r²SCAN predicts that the zirconium platinum palladium germanide Zr2PtPdGe2 in P-6m2 has a ρ0λ along c of 4.762 10⁻¹⁶ Ω m².
GFN1-xTB (tight binding) predicts that Ge8SiC in Imm2 has an average volume per atom of 21.6 Å³ per atom.
HSE06 gives the barium strontium calcium telluride BaSr2CaTe4 in P2/m (remark: doubtful: it includes the strain energy of another functional's geometry) a ΔHf of -1.92 eV/atom.
MACE-MPA-0 (machine-learned potential) predicts that HfTaPt10 intermetallic in C2/m has an average volume per atom of 16.0 Å³ per atom.
PBEsol gives the tantalum vanadium molybdenum sulfide TaVMoS6 in P3m1 (remark: doubtful: it includes the strain energy of another functional's geometry) a ΔHf of -1.07 eV/atom.
PBEsol gives LiAgCu intermetallic in P3m1 an average volume per atom of 14.1 Å³ per atom.
SCAN gives KPS in P21/m a calculated E_gap of 0.57 eV.
PBEsol predicts that the magnesium zinc telluride Mg2Zn5Te7 in R3m has a frequency of the lowest Γ-point optical mode (negative values denote imaginary frequencies) of 19.26 cm⁻¹, a mean high-frequency relative permittivity of 7.848, an average κL at 300 K of 7.399 W/(m·K), a κL perpendicular to c at 300 K of 8.268 W/(m·K), a mean phonon thermal conductivity κph at 300 K, excluding phonon-isotope scattering of 7.612 W/(m·K) and a polarization-averaged long-wavelength refractive index of 2.801.
PBEsol predicts that Cu2InGaTe4 in I-42m (+1.5% biaxial strain in the (001) plane, other dimensions held) has a total energy per atom referenced to zero strain of 4.357 meV per atom and an average in-plane stress (tensile positive) of 1.609 GPa.
PBEsol predicts that the vanadium nickel arsenide VNiAs in P-62m has an incompressibility of 201 GPa.
PBEsol predicts that the strontium iridium rhodium oxide SrIrRhO6 in P312 has a magnetization M of 0.16 μ_B/atom.
HISS gives the cobalt silicide Co3Si in P63/mmc (uniaxial [0001] strain of +2.4%, laterally clamped) a frequency of the lowest Γ-point optical mode (negative values denote imaginary frequencies) of -427.5 cm⁻¹.
PBEsol gives the titanium iron oxide TiFeO3 in Amm2 a longitudinal wave velocity of the polycrystalline aggregate of 7.288 km/s, a transverse elastic wave velocity in the polycrystal of 3.321 km/s and a Debye characteristic temperature from elastic data of 495.4 K.
r²SCAN+SOC predicts that Sr4PbTe3Se2 in Cm (remark: doubtful: it includes the strain energy of another functional's geometry) has a ΔHf of -1.81 eV/atom.
AM05 gives the barium strontium calcium selenide BaSr2CaSe4 in P2/m (-3% [100] uniaxial strain) a total energy per atom referenced to zero strain of 5.144 meV per atom and a σ (uniaxial, tension positive) of -1.721 GPa.
MACE-MPA-0 (machine-learned potential) gives the barium copper gold oxide Ba2CuAuO4 in P4/mmm an average volume per atom of 17.6 Å³ per atom.
WC gives BeCdSn2As4 in I-4 (remark: doubtful: the gap is so narrow that the bands may be crossed or inverted) a calculated lowest direct bandgap of 0.017 eV.
r²SCAN gives Mg8SeSTe6 in Pm (+2% uniaxial strain along [010]) an average volume per atom of 31.4 Å³ per atom.
EV93 predicts that Be2Zn3Se4Te in R3m (-2% biaxial strain in the (11-20) plane) has a calculated E_gap of 2.16 eV.
PBEsol gives the tungsten chromium nitride WCrN in P4/nmm (remark: without LO-TO splitting) an ω_max(Γ) of 574 cm⁻¹.
PBEsol gives Cd2Hg2Se3Te in Pm an average volume per atom of 29.9 Å³ per atom.
PBEsol predicts that ZrHfPbBaO6 in Cm has a mean high-frequency relative permittivity of 5.452 and a polarization-averaged long-wavelength refractive index of 2.335.
LDA predicts that PbBrI in R-3m (pressure: 2 GPa) has a frequency of the lowest Γ-point optical mode (negative values denote imaginary frequencies) of 26.17 cm⁻¹.
PBEsol gives AuAsO4 in I-4 an elastic constant C33 of 54.71 GPa, an elastic constant C44 of 27.60 GPa, a VRH Poisson's ratio of 0.236, a longitudinal wave velocity of the polycrystalline aggregate of 3.749 km/s, a transverse elastic wave velocity in the polycrystal of 2.204 km/s and a Debye characteristic temperature from elastic data of 304.8 K.
r²SCAN+rVV10 gives ZnCdGeO4 in Pmc21 a ΔHf of -1.53 eV/atom.
r²SCAN predicts that Al5As2Sb3 in I-4m2 (+1% biaxial strain in the (001) plane) has a lattice parameter along the a axis of 4.274 angstrom, a lattice parameter c of 29.59 angstrom, a mass per unit volume of 3.994 g/cm^3, an average nearest-neighbor distance of 2.575 angstrom, a shortest bond length from As to its first coordination sphere of 2.523 angstrom and a distance from As to its farthest first-shell neighbor of 2.524 angstrom.
PBEsol+SOC gives the strontium silver selenide SrAg2Se2 in P-3m1 (remark: doubtful: the gap is so narrow that the bands may be inverted) an average electron effective mass of 0.06 m0.
PBEsol predicts that chalcopyrite AlAgSe2 in I-42d (pressure: 0.5 GPa) (remark: without LO-TO splitting) has an ω_max(Γ) of 356 cm⁻¹.
PET-OMAD-S (machine-learned potential) predicts that CuSbTe in Pnma has a ΔHf of 0.00 eV/atom.
PBEsol gives BaSb2Al2O7 in R32 (-2.4% [11-20] uniaxial strain) an average volume per atom of 16.9 Å³ per atom.
r²SCAN gives the calcium hafnium oxide CaHfO3 in R-3 a ΔHf of -3.62 eV/atom. When CaHfO3 (Pnma) is measured, the formation enthalpy is -425.1 kcal/mol (298 K).
PBEsol gives Pd2CuAu intermetallic in P4/mmm (remark: without LO-TO splitting) an ω_max(Γ) of 234 cm⁻¹.